First-principles data

SmZn12 in I4/mmm, no. 139, (001) surface plane
functional: r2SCAN
work function: 4.1 eV

CsCl-type ScCu, (211) surface plane
functional: r2SCAN+rVV10
work function: 3.4 eV

Pt3Sn2 in Cmcm, no. 63, (111) surface plane
functional: r2SCAN
work function: 4.8 eV

NdRh2P2 in P4/nmm, (201) surface
functional: r2SCAN
work function: 3.4 eV

Y2Pd5Ga5 in Pmmm, no. 47, (012) surface plane
functional: r2SCAN
work function: 3.7 eV

LaPt5Ge2 in I4/mmm, (112) surface
functional: r2SCAN
work function: 4.1 eV

Nb5W3 in P4/mmm, no. 123, (103) surface plane
functional: r2SCAN
work function: 4.4 eV

TbB in R-3m, no. 166, (01-18) surface plane
functional: r2SCAN+D4
work function: 2.8 eV